Computed values

monoclinic HfO$_2$(001) after amination, with bridge-bonded NH$_2$ at 3.8 nm⁻² and bridge-bonded OH at 3.8 nm⁻², O atom (in C5HF6O2; bonded to C, and to Hf of the surface) of reacted hexafluoroacetylacetone (enol) (split into C5HF6O2 (on Hf) and H (on O)), surface coverage 0.95 nm⁻² | r2SCAN ΔSCF on r2SCAN+rVV10 geometries (remark: not checked against measurements; the surface is metastable, as it has a lower form; other products may be lower) | O 1s binding energy shift with respect to O bonded to C in Hhfac vapor: -2.51 eV | initial-state part of the O 1s shift (relative to O bonded to C in gaseous Hhfac): -1.19 eV | final-state (screening) contribution to the O 1s core-level binding-energy shift relative to O bonded to C in gaseous Hhfac: -1.32 eV
amorphous InGa$_3$Zn$_2$O$_8$ with an amorphous HfO$_2$ overlayer, O atom (bonded to 2 Ga at 1.96 to 1.99 Å, 1 In at 2.07 Å and 1 Zn at 2.15 Å; 4.0 Å from the defect's centre; 2.6 Å into the amorphous InGa3Zn2O8 from the interface) at an O vacancy with 2 N in place of 2 O beside it (charge 0; 0.2 Å into the amorphous InGa3Zn2O8 from the interface) in a stack | PBEsol ΔSCF on HSE06 geometries (remark: atoms' shifts narrowly missed their lab check; one small model of the interface; includes a wider rearrangement of the stack; atoms move off their sites) | ΔE$_B$(O 1s) referenced to the average line position inside the a-InGa$_3$Zn$_2$O$_8$ layer without the defect: 0.07 eV | initial-state (IS) core-level shift ΔE$_{IS}$ of O 1s, with the mean binding energy inside the defect-free amorphous InGa$_3$Zn$_2$O$_8$ taken as zero: 0.17 eV | total minus initial-state O 1s BE shift, both measured from the mean line inside the amorphous InGa$_3$Zn$_2$O$_8$ with the defect absent: -0.10 eV
non-crystalline In-Zn oxide of metal composition In:Zn = 1:5, O atom (neighbours Zn at 1.95 Å (which has 5 O), Zn at 1.99 Å (4 O), Zn at 2.02 Å (4 O), In at 2.08 Å (4 O); 2.54 Å from the defect) at interstitial H (charge -1; as H on metal; nearest metals Zn at 1.7 Å, In at 1.9 Å, In at 2.8 Å, Zn at 2.8 Å and Zn at 2.9 Å) | LAK ΔSCF on r2SCAN geometries (remark: not checked against measurements; a learned potential made the glass; usually not the lowest form at this charge; without the cell's charged background, about 0.2 eV higher per unit of positive charge) | O 1s core-level binding energy shift relative to the O average in the defect-free film: -0.34 eV
non-crystalline Ga-Zn oxide of metal composition Ga:Zn = 1:2, O atom (of a hydroxyl; neighbours Zn at 2.04 Å (which has 4 O), Zn at 2.05 Å (4 O), Zn at 2.12 Å (4 O); H at 0.979 Å; 0.98 Å from the defect) at interstitial H (charge +1; as a hydroxyl; nearest metals Zn at 2.3 Å, Zn at 2.4 Å, Ga at 2.5 Å, Zn at 2.5 Å and Zn at 2.5 Å) | HSE06 ΔSCF on r2SCAN geometries (remark: a learned potential made the glass; without the cell's charged background, about 0.2 eV higher per unit of positive charge) | O 1s core-level binding energy shift relative to the O average in the defect-free film: 1.67 eV
wurtzite ZnO(10$\bar{1}$0) fluorinated to 11.9 F/nm², O atom (bonded to H and C; donating an H bond to F) of intact adsorbed HCOOH, surface coverage 0.75 nm⁻² | PBEsol ΔSCF on r2SCAN+rVV10 geometries (remark: not checked against measurements; the surface is metastable, as it has a lower form; at best metastable, as a reacted form is lower) | XPS chemical shift of O 1s vs. O bonded to H and C in the free HCOOH molecule: -0.48 eV
amorphous InGaZnO_x (In/Ga/Zn molar ratio 1/2/1), O atom (of a hydroxyl; neighbours Ga at 1.99 Å (which has 5 O), Zn at 2.25 Å (4 O), In at 2.28 Å (6 O); H at 1.003 Å; 1.0 Å from the defect) at interstitial H (charge +1; as a hydroxyl; nearest metals Zn at 2.3 Å, In at 2.4 Å, Ga at 2.6 Å, In at 2.6 Å and Ga at 2.8 Å) | LAK ΔSCF on r2SCAN geometries (remark: a learned potential made the glass; without the cell's charged background, about 0.2 eV higher per unit of positive charge) | O 1s core-level binding energy shift relative to the O average in the defect-free film: 1.09 eV
amorphous In-Zn oxide (In:Zn = 2:1), O atom (neighbours Zn at 1.95 Å (which has 5 O), In at 2.10 Å (6 O), In at 2.20 Å (5 O), In at 2.36 Å (6 O); 2.47 Å from the defect) at interstitial H (charge -1; as H on metal; nearest metals Zn at 2.0 Å, In at 2.0 Å, Zn at 2.0 Å, Zn at 2.3 Å and Zn at 3.1 Å) | HSE06 ΔSCF on r2SCAN geometries (remark: not checked against measurements; a learned potential made the glass; it may ionize in a larger cell; usually not the lowest form at this charge; without the cell's charged background, about 0.2 eV higher per unit of positive charge) | O 1s core-level binding energy shift relative to the O average in the defect-free film: -0.53 eV
HfO2 on Si(001), O atom (bonded to 2 Hf at 1.94 to 1.97 Å with an angle of 136°; 2.4 Å from the defect's centre; 7.0 Å into the amorphous HfO2 from the interface) at an O vacancy (charge 0; 5.3 Å into the amorphous HfO2 from the interface) in a stack | r2SCAN ΔSCF on HSE06 geometries (remark: atoms' shifts narrowly missed their lab check; one small model of the interface) | change in the same atom's O 1s binding energy on introducing the defect: -0.20 eV
amorphous InGaZnO_x (In/Ga/Zn molar ratio 1/4/1), O atom (neighbours Ga at 1.85 Å (which has 3 O), Ga at 1.89 Å (4 O), Ga at 1.90 Å (5 O); 2.15 Å from the defect) at an O vacancy holding one H (charge +1; as H on metal; the missing O was bonded to 3 Ga; nearest metals Ga at 1.7 Å, Ga at 1.9 Å, Ga at 2.4 Å, Ga at 3.6 Å and Ga at 3.8 Å) | r2SCAN ΔSCF (remark: not checked against measurements; a learned potential made the glass; without the cell's charged background, about 0.2 eV higher per unit of positive charge) | O 1s core-level binding energy shift relative to the O average in the defect-free film: 0.51 eV
amorphous In-Ga oxide (In:Ga = 1:2), O atom (neighbours Ga at 1.87 Å (which has 4 O), In at 2.11 Å (5 O), In at 2.19 Å (6 O); 2.53 Å from the defect) at an O vacancy (charge +2; the missing O was bonded to 3 Ga; nearest metals Ga at 1.9 Å, Ga at 2.2 Å, Ga at 2.6 Å, In at 2.8 Å and Ga at 3.1 Å) | HSE06 ΔSCF on r2SCAN geometries (remark: not checked against measurements; a learned potential made the glass; includes a lasting rearrangement of the glass; without the cell's charged background, about 0.2 eV higher per unit of positive charge) | O 1s core-level binding energy shift relative to the O average in the defect-free film: 0.32 eV
cubic Y$_2$O$_3$ (space group #206), Ge on the Y site complexed with an Y monovacancy, charge -2, on the Y site with 6 O at 2.28 Å and the Y site with 6 O at 2.25 to 2.33 Å, atom: O with 3 Y at 2.13 to 2.24 Å, 2.6 Å from the defect | PBEsol ΔSCF on r2SCAN geometries (remark: such values missed their lab check) | O 1s BE shift vs. pristine crystal: -1.20 eV
amorphous InGaZn$_4$O$_7$ with an amorphous Al$_2$O$_3$ overlayer, O atom (bonded to 3 Al at 1.73 to 2.00 Å; 2.4 Å from the defect's centre; 2.1 Å into the amorphous Al2O3 from the interface) at Zn on Al's site (charge -1; 0.2 Å into the amorphous InGaZn4O7 from the interface) in a stack | r2SCAN ΔSCF on HSE06 geometries (remark: atoms' shifts narrowly missed their lab check; one small model of the interface) | ΔE$_B$(O 1s) referenced to the average line position inside the a-Al$_2$O$_3$ layer without the defect: -1.17 eV
amorphous In-Ga-Zn oxide (In:Ga:Zn = 3:2:1), O atom (neighbours In at 2.10 Å (which has 5 O), In at 2.11 Å (6 O), In at 2.11 Å (5 O); 3.02 Å from the defect) at an O vacancy holding one H (charge -1; as H on metal; the missing O was bonded to 2 In and 1 Ga; nearest metals In at 1.9 Å, In at 2.1 Å, Ga at 2.4 Å, Ga at 3.3 Å and Ga at 3.4 Å) | HSE06 ΔSCF on r2SCAN geometries (remark: not checked against measurements; a learned potential made the glass; it may ionize in a larger cell; metals trap two of the electrons, and in HSE06 such forms are almost never as stable as charge +1; without the cell's charged background, about 0.2 eV higher per unit of positive charge) | O 1s core-level binding energy shift relative to the O average in the defect-free film: -1.07 eV
atomistic model 3 of SiO$_2$ on the (001) surface of silicon, O atom (bonded to 2 Si at 1.61 to 1.62 Å with an angle of 156°; 4.1 Å from the defect's centre; 0.3 Å into the amorphous SiO2 from the interface) at a Si vacancy with added 3 H (charge +1; 3.3 Å into the Si from the interface) in a stack | PBEsol ΔSCF on HSE06 geometries (remark: atoms' shifts narrowly missed their lab check; one small model of the interface; a final state kept from drawing electrons into an empty level) | ΔE$_B$(O 1s) referenced to the average line position inside the a-SiO$_2$ layer without the defect: -0.78 eV | initial-state (IS) core-level shift ΔE$_{IS}$ of O 1s, with the mean binding energy inside the defect-free amorphous SiO$_2$ taken as zero: 0.10 eV | total minus initial-state O 1s BE shift, both measured from the mean line inside the amorphous SiO$_2$ with the defect absent: -0.88 eV
hexagonal La$_2$O$_3$, Hf on the La site complexed with N on the O site, charge -2, on the O site with 4 La at 2.37 to 2.45 Å, atom: O with 1 Hf at 2.23 Å, 4 La at 2.75 to 2.80 Å and 2 O at 2.81 Å, 2.2 Å from the defect | HSE06 ΔSCF on r2SCAN geometries (remark: such values missed their lab check) | O 1s binding energy shift with respect to the corresponding site in the pristine bulk: 0.01 eV | O 1s XPS chemical shift vs. the mean of all oxygen sites in the defect-free crystal: -0.25 eV
non-crystalline In-Ga oxide of metal composition In:Ga = 2:1, O atom (of a hydroxyl; neighbours In at 2.09 Å (which has 7 O), In at 2.19 Å (6 O), In at 2.36 Å (6 O); H at 1.006 Å; 1.01 Å from the defect) at interstitial H (charge +1; as a hydroxyl; nearest metals In at 2.3 Å, In at 2.5 Å, In at 2.8 Å, In at 2.8 Å and In at 2.8 Å) | r2SCAN ΔSCF (remark: a learned potential made the glass; without the cell's charged background, about 0.2 eV higher per unit of positive charge) | O 1s core-level binding energy shift relative to the O average in the defect-free film: 0.82 eV
interface model of monoclinic HfO$_2$(001) on a-SiO$_2$, O atom (bonded to 1 Si at 1.64 Å and 2 Hf at 2.17 to 2.27 Å; 2.1 Å from the defect's centre; 0.1 Å into the monoclinic HfO2 from the interface) at an O vacancy (charge +2; 0.7 Å into the monoclinic HfO2 from the interface) in a stack | HSE06 ΔSCF (remark: atoms' shifts narrowly missed their lab check; one small model of the interface) | change in the same atom's O 1s binding energy on introducing the defect: 1.39 eV
ZrSiO4 (space group I41/amd), F on O's site next to P on Si's site, charge 0, atom: O with 1 P at 1.57 Å and 2 Zr at 2.24 to 2.27 Å, 1.6 Å from the defect | HSE06 ΔSCF on r2SCAN geometries (remark: such values missed their lab check) | O 1s BE shift vs. pristine crystal: 0.60 eV
α-SnO (space group #129), Y on the Sn site complexed with Y on the Sn site, charge 0, atom: O with 2 Y at 2.10 to 2.17 Å, 1 Sn at 2.31 Å and 1 O at 2.70 Å, part of the defect | HSE06 ΔSCF on r2SCAN geometries (remark: such values missed their lab check) | O 1s BE shift vs. pristine crystal: -0.74 eV
amorphous InGaZn$_4$O$_7$ with an amorphous HfO$_2$ overlayer, O atom (bonded to 2 Zn at 1.92 to 1.97 Å and 2 In at 2.13 to 2.35 Å; 5.0 Å from the defect's centre; 2.9 Å into the amorphous InGaZn4O7 from the interface) at an O vacancy (charge 0; 0.6 Å into the amorphous InGaZn4O7 from the interface) in a stack | HSE06 ΔSCF (remark: atoms' shifts narrowly missed their lab check; one small model of the interface) | change in the same atom's O 1s binding energy on introducing the defect: 0.01 eV
amorphous Al$_2$O$_3$ with an amorphous HfO$_2$ overlayer, O atom (bonded to 4 Hf at 2.02 to 2.80 Å; 6.0 Å from the defect's centre; 5.5 Å into the amorphous HfO2 from the interface) at an O vacancy (charge -2; 0.5 Å into the amorphous HfO2 from the interface) in a stack | r2SCAN ΔSCF on HSE06 geometries (remark: atoms' shifts narrowly missed their lab check; one small model of the interface; includes a wider rearrangement of the stack) | ΔE$_B$(O 1s) referenced to the average line position inside the a-HfO$_2$ layer without the defect: -1.01 eV
amorphous InGaZnO_x (In/Ga/Zn molar ratio 2/1/2), O atom (neighbours Ga at 1.82 Å (which has 4 O), Zn at 2.02 Å (3 O), In at 2.31 Å (6 O), In at 2.42 Å (6 O); 3.15 Å from the defect) at an O vacancy holding one H (charge +1; as H on metal; the missing O was bonded to 3 In and 1 Zn; nearest metals In at 1.8 Å, Zn at 2.0 Å, In at 2.2 Å, Ga at 3.5 Å and Zn at 3.7 Å) | LAK ΔSCF on r2SCAN geometries (remark: not checked against measurements; a learned potential made the glass; includes a lasting rearrangement of the glass; without the cell's charged background, about 0.2 eV higher per unit of positive charge) | O 1s core-level binding energy shift relative to the O average in the defect-free film: 0.28 eV
amorphous InGaZnO$_4$ with an amorphous Al$_2$O$_3$ overlayer, O atom (bonded to 1 H at 0.98 Å, 1 Ga at 1.92 Å and 2 In at 2.23 to 2.47 Å; bonded to the added H; 5.8 Å into the amorphous InGaZnO4 from the interface) at C on O's site with added H (charge +7; 4.6 Å into the amorphous InGaZnO4 from the interface) in a stack | r2SCAN ΔSCF on HSE06 geometries (remark: atoms' shifts narrowly missed their lab check; one small model of the interface; includes a wider rearrangement of the stack; an unsure alignment; atoms move off their sites) | change in the same atom's O 1s binding energy on introducing the defect: 2.83 eV
non-crystalline In-Zn oxide of metal composition In:Zn = 1:2, O atom (of a hydroxyl; neighbours Zn at 1.97 Å (which has 4 O), Zn at 2.13 Å (5 O), In at 2.41 Å (6 O); H at 0.972 Å; 0.97 Å from the defect) at interstitial H (charge -1; as a hydroxyl; nearest metals Zn at 2.5 Å, Zn at 2.5 Å, In at 2.7 Å, In at 2.9 Å and Zn at 3.0 Å) | r2SCAN ΔSCF (remark: a learned potential made the glass; it may ionize in a larger cell; metals trap two of the electrons, and in HSE06 such forms are almost never as stable as charge +1; includes a lasting rearrangement of the glass; without the cell's charged background, about 0.2 eV higher per unit of positive charge) | O 1s core-level binding energy shift relative to the O average in the defect-free film: 2.02 eV